DFT results

Crystal  Space group  Theory  Remark  Result
NaMgAsO4  I-4  DFT-PBEsol  -  elastic modulus C33 50.56 GPa; elastic modulus C44 19.47 GPa; Hill-averaged Poisson ratio 0.329; polycrystalline P-wave velocity 4.888 km/s; polycrystalline transverse sound velocity 2.469 km/s; elastic-constant Debye temperature TD 331.1 K
rhombohedral P4Te3  R-3m  DFT (r2SCAN)  doubtful: it relaxed to a cell whose proportions differ from the given one's by over 8%  elastic modulus C33 11.98 GPa; elastic modulus C44 27.05 GPa; Hill-averaged Poisson ratio 0.243; polycrystalline P-wave velocity 3.067 km/s; polycrystalline transverse sound velocity 1.788 km/s; elastic-constant Debye temperature TD 206.2 K
rhombohedral In4AsBi3  R3m  DFT-PBEsol  -  elastic modulus C33 68.00 GPa; elastic modulus C44 14.05 GPa; Hill-averaged Poisson ratio 0.325; polycrystalline P-wave velocity 2.959 km/s; polycrystalline transverse sound velocity 1.508 km/s; elastic-constant Debye temperature TD 153.2 K
rhombohedral In5Al2As5P2  R3m  DFT-PBEsol  -  elastic modulus C33 119.8 GPa; elastic modulus C44 27.02 GPa; Hill-averaged Poisson ratio 0.288; Vickers hardness predicted by an empirical model 4.675 GPa; polycrystalline P-wave velocity 4.608 km/s; polycrystalline transverse sound velocity 2.514 km/s